Computed values

Within DFT (LDA), Janus monolayer SiGeS2 of SnS type with Si–S in the top sublayer and Ge–S in the bottom sublayer (relaxed from a polar start) (remark: not checked against measurements; another form is lower than the polar one) is found to have a lattice parameter in the armchair direction of 4.315 angstrom, a zigzag lattice constant of 3.441 angstrom, an out-of-plane distance Δz between the two surface atomic planes of 2.48 angstrom, a ferroelectric displacement of the metal atoms in the armchair direction of 0.560 angstrom and a ΔV (vacuum above minus vacuum below) of -0.594 V.